DFT (PBE) run on zinc-blende cadmium telluride, neutral Te vacancy (V_Te), 32-atom cell finished: average displacement of first-nearest-neighbor atoms away from the defect site = -0.093 Å, maximum change in position of a host atom = 0.912 Å
DFT (PBEsol) run on AlGa2P3 in I-4m2, No. 119, neutral Al vacancy (V_Al), 30-atom cell finished: average displacement of first-nearest-neighbor atoms away from the defect site = -0.202 Å, maximum change in position of a host atom = 0.206 Å
DFT (r2SCAN) run on Ba2InTe5Y in P2_1, No. 4, neutral Ba vacancy (V_Ba) (site 2 of 2), 36-atom cell finished: average displacement of first-nearest-neighbor atoms away from the defect site = 0.040 Å, maximum change in position of a host atom = 0.098 Å
DFT (PBE) run on Cl2INa3 in P-3m1, No. 164, neutral Na vacancy (V_Na) (next to 3 Cl and 3 I), 24-atom cell finished: average displacement of first-nearest-neighbor atoms away from the defect site = 0.060 Å, maximum change in position of a host atom = 0.159 Å
DFT (r2SCAN) run on AsBr3Cl2Mg4 in P31m, No. 157, neutral Br-on-Cl antisite (Br_Cl), 30-atom cell finished: average displacement of first-nearest-neighbor atoms away from the defect site = 0.102 Å, maximum change in position of a host atom = 0.102 Å
rev-vdW-DF2 run on S3SeWZr in P3m1, No. 156, neutral W vacancy (V_W), 24-atom cell finished: average displacement of first-nearest-neighbor atoms away from the defect site = 0.103 Å, maximum change in position of a host atom = 0.212 Å
DFT (PBEsol) run on MoNiP2 in P6_3/mmc, No. 194, neutral Mo-on-P antisite (Mo_P), 32-atom cell finished: average displacement of first-nearest-neighbor atoms away from the defect site = 0.163 Å, maximum change in position of a host atom = 0.261 Å
DFT (PBEsol) run on ordered Hf0.25Zr0.5Ti0.25O2 in I-4, No. 82, neutral Zr vacancy (V_Zr) (8-fold site), 24-atom cell finished: average displacement of first-nearest-neighbor atoms away from the defect site = 0.209 Å, maximum change in position of a host atom = 0.476 Å
DFT (PBEsol) run on CuPt-ordered In0.5Ga0.5As, neutral In vacancy (V_In), 28-atom cell finished: average displacement of first-nearest-neighbor atoms away from the defect site = -0.436 Å, maximum change in position of a host atom = 0.521 Å
rVV10 run on MoS6W2 in Cm, No. 8, neutral S vacancy (V_S) (site 5 of 6), 36-atom cell finished: average displacement of first-nearest-neighbor atoms away from the defect site = -0.022 Å, maximum change in position of a host atom = 0.092 Å
DFT (PBEsol) run on FeMnNi6 in Fm-3m, No. 225, neutral Ni-on-Fe antisite (Ni_Fe), 32-atom cell finished: average displacement of first-nearest-neighbor atoms away from the defect site = -0.004 Å, maximum change in position of a host atom = 0.004 Å
PBE+D3(BJ) run on BiSb3Se3Te3 in Pm, No. 6, neutral Se-on-Te antisite (Se_Te) (next to 2 Bi and 1 Sb), 40-atom cell finished: average displacement of first-nearest-neighbor atoms away from the defect site = -0.027 Å, maximum change in position of a host atom = 0.044 Å
PBE+D3(BJ) run on ordered InSe0.5S0.5 in R3m, No. 160, neutral In vacancy (V_In) (next to 1 In and 3 Se), 28-atom cell finished: average displacement of first-nearest-neighbor atoms away from the defect site = -0.796 Å, maximum change in position of a host atom = 1.232 Å
DFT (PBEsol) run on MgZnGe2O6 in R3, neutral Ge-on-Zn antisite, 40-atom cell finished: average displacement of first-nearest-neighbor atoms away from the defect site = 0.098 Å, maximum change in position of a host atom = 0.099 Å
DFT (r2SCAN) run on KO3Pd2 in R-3m, No. 166, neutral O vacancy (V_O), 24-atom cell finished: average displacement of first-nearest-neighbor atoms away from the defect site = -0.077 Å, maximum change in position of a host atom = 0.150 Å
DFT (PBE) run on ordered MgGe0.5Si0.5O3 in R3, No. 146, neutral Ge vacancy (V_Ge), 40-atom cell finished: average displacement of first-nearest-neighbor atoms away from the defect site = 0.204 Å, maximum change in position of a host atom = 0.364 Å
DFT (PBE) run on AlAs6Ga5 in P3m1, No. 156, neutral Ga vacancy (V_Ga) (site 2 of 5), 36-atom cell finished: average displacement of first-nearest-neighbor atoms away from the defect site = -0.251 Å, maximum change in position of a host atom = 0.290 Å
DFT (PBEsol) run on BaCaAu2Si2 in Pmm2, neutral Ca vacancy, 24-atom cell finished: average displacement of first-nearest-neighbor atoms away from the defect site = 0.217 Å, maximum change in position of a host atom = 0.511 Å
DFT (PBEsol) run on Mn2Ni5Pt in P4/mmm, No. 123, neutral Pt vacancy (V_Pt), 32-atom cell finished: average displacement of first-nearest-neighbor atoms away from the defect site = -0.057 Å, maximum change in position of a host atom = 0.097 Å
DFT-LDA run on MoN2Ti in P-6m2, No. 187, neutral Mo vacancy (V_Mo), 36-atom cell finished: average displacement of first-nearest-neighbor atoms away from the defect site = 0.125 Å, maximum change in position of a host atom = 0.226 Å
DFT (PBE) run on ordered AlIn0.5Ga0.5O3 in P-3m1, No. 164, neutral O vacancy (V_O) (next to 1 Al and 3 Ga), 30-atom cell finished: average displacement of first-nearest-neighbor atoms away from the defect site = -0.014 Å, maximum change in position of a host atom = 0.623 Å
DFT (r2SCAN) run on cobalt triantimonide in Im-3, No. 204, neutral Sb-on-Co antisite (Sb_Co), 32-atom cell finished: average displacement of first-nearest-neighbor atoms away from the defect site = 0.310 Å, maximum change in position of a host atom = 0.332 Å
DFT (PBE) run on ordered GaP0.5Sb0.5 in R3m, No. 160, neutral P-on-Ga antisite (P_Ga) (next to 1 P and 3 Sb), 28-atom cell finished: average displacement of first-nearest-neighbor atoms away from the defect site = 0.014 Å, maximum change in position of a host atom = 0.226 Å
DFT (r2SCAN) run on Ir2O8TiW in Immm, No. 71, neutral Ir vacancy (V_Ir), 24-atom cell finished: average displacement of first-nearest-neighbor atoms away from the defect site = 0.170 Å, maximum change in position of a host atom = 0.256 Å